DFT results

Compound	Space group	System	Theory	Remark	Result	experiment
Mg₃Cd₃S₂Se₄	P3m1	neutral cadmium-on-magnesium antisite defect (Cd_Mg) (next to 3 S and 1 Se), pure-element reservoirs, 36-atom supercell	PBEsol	-	defect formation energy 1.46 eV	-
Sc₄NiCu₃(110) surface	P4/mmm	film thickness 9.0 Å	HISS	-	work function 3.49 eV	-
Pd₃AuZn	C2/c	-	r²SCAN	-	lattice constant a 4.746 Å; lattice constant b 14.01 Å; lattice constant c 4.765 Å; density 12.71 g/cm³; mean distance to the nearest neighbour 2.736 Å; β of the conventional cell 106.3 °	-
Zr₃RhNi₂Ga₃(101̄0) surface	P6̄2m	film thickness 6.0 Å	r²SCAN+rVV10	-	density of states within about 0.2 eV of the Fermi level 1.097 states/eV per atom	-
ZrPd₄Al₃	R3̄m	-	HSE06	-	computed band gap 0.00 eV	-
PdHg(110) surface	P2₁3	film thickness 11.0 Å	HSE06	-	density of states within about 0.2 eV of the Fermi level 0.284 states/eV per atom	-
NaH₄O₂I	P1̄	tellurium substitutional on iodine (Te_I), 1/6 substitution	HSE06	-	computed widest gap near the Fermi level 2.294 eV; computed gap between filled and empty levels 1.445 eV; net spin moment of the cell 1 μB; largest spin moment on one atom 0.440 μB	-
RhNi₄Cu₄	I4/mmm	-	PET-OMat-S (machine-learned potential)	without LO-TO splitting	top optical phonon 250 cm⁻¹	-
Ti₂MoAl	P4/mmm	-	OFR2	-	density of states within about 0.2 eV of the Fermi level 0.654 states/eV per atom; mean Fermi velocity 3.609 10⁵ m/s	-
CaIr2SiGe	P4/nmm	-	r²SCAN+D3(BJ)-ATM	-	density of states within about 0.2 eV of the Fermi level 0.447 states/eV per atom	-
SbS₂	-	bismuth substitutional on sulfur (Bi_S) (next to 1 Sb) in a sheet, 1/20 substitution	PBEsol	doubtful	ionization potential 4.43 eV	-
Mg₂GeSi₂O₈	C2/m	-	HSE06	-	computed widest gap near the Fermi level 5.323 eV; computed gap between filled and empty levels 5.323 eV	-
RbK₄F₅(110) surface	C2/m	film thickness 10.8 Å	SevenNet-l3i5 (machine-learned potential)	-	surface energy 0.47 J/m²	-
Ba₈Sb₅Te	I4̄	neutral antimony monovacancy (V_Sb) (site 2 of 2), periodic cell with 28 atoms	r²SCAN+SOC	doubtful: the average over energy may be far from the value at the Fermi level itself, and can even change the other way	density of states within about 0.4 eV of the Fermi level 0.106 states/eV per atom	-
Nb₂MoVS₈	Pmm2	-	HSE06+D3(BJ)	-	largest spin moment on one atom 1.479 μB	-
HfTa₅W₆	Immm	-	HSE06	-	density of states within about 0.4 eV of the Fermi level 0.750 states/eV per atom	-
Si₃GeSn₂	P3m1	neutral silicon monovacancy (V_Si) (site 6 of 6), pure-element reservoirs, 36-atom supercell	vdW-DF3-opt1	doubtful: it includes the strain energy of another functional's geometry	defect formation energy 1.16 eV	-
K₂CdN₁₂	C2/m	neutral potassium monovacancy (V_K), periodic cell with 45 atoms	HSE06	doubtful	net spin moment of the cell 1 μB	-
MnCo₂Al	-	(110)-oriented slab, roughly 10 Å in thickness, outermost Al sites occupied by Zn	PBEsol	-	mean distance to the nearest neighbour 2.389 Å; height between the outermost atoms 8.191 Å; distance from a replaced site to the nearest atom of the rest of the film 2.444 Å	-
Mn₂Ga₂Sn(101̄0) surface	P3̄m1	film thickness 3.8 Å	PBEsol+DMFT	-	largest lasting moment of a d shell in the paramagnet 3.687 μB; largest instantaneous moment of a d shell 3.787 μB	-
Ti3Cr2C2N3	R-3m	neutral C vacancy, 40-atom cell	r²SCAN	-	density of states within about 0.4 eV of the Fermi level 0.276 states/eV per atom; spin polarisation near the Fermi level -17.77 %; net spin moment of the cell 18.37 μB; largest spin moment on one atom 2.343 μB	-
MgBeZn₂O₄	I4̄2m	-	PBEsol	-	mean electron mass 0.29 electron masses	-
CsNa₂F₃(010) surface	Immm	film thickness 9.1 Å	PBEsol	-	surface energy 0.28 J/m²	-
YZnRhGe₂(100) surface	I4̄m2	film thickness 6.0 Å	HSE12s	doubtful	density of states within about 0.2 eV of the Fermi level 0.444 states/eV per atom	-
Hf2ZrS4Se2	C2	sheet, 1 layer	rVV10	-	cleavage energy 0.36 J/m²	-
Y₃Cu₂Ga₇	C2/m	zinc substitutional on gallium (Zn_Ga) (7-fold site), 1/21 substitution	PBEsol	-	substitution energy 0.26 eV	-
Ni3PdB2	Pm	-	PBEsol	-	volume 9.9 Å³ per atom	-
Hf₂ZrNi₄Sb₄	I4̄2m	cobalt substitutional on nickel (Co_Ni), 1/16 substitution	r²SCAN	-	lattice constant a 6.054 Å; lattice constant c 11.95 Å; mean distance from the doped site to its 7 nearest neighbours 2.624 Å; change in volume per atom 0.055 %	-
tiemannite (mercury selenide)	-	-	PBE0	-	computed widest gap near the Fermi level 0.355 eV; computed gap between filled and empty levels 0.355 eV	band gap 0.0 eV (zero-gap material)
Ba2SrAu6	P-31m	neutral Sr-on-Ba antisite, 27-atom cell	r²SCAN+D4	doubtful: the average over energy may be far from the value at the Fermi level itself, and can even change the other way	density of states within about 0.4 eV of the Fermi level 0.318 states/eV per atom	-
Mg2ZnSi	Amm2	(010) surface, 7.8 Å film	HSE06	-	computed band gap 0.00 eV	-
Ac₂MnNiO₆	C2/m	-	HSE06	-	computed widest gap near the Fermi level 2.619 eV; computed gap between filled and empty levels 2.619 eV; largest spin moment on one atom 2.835 μB	-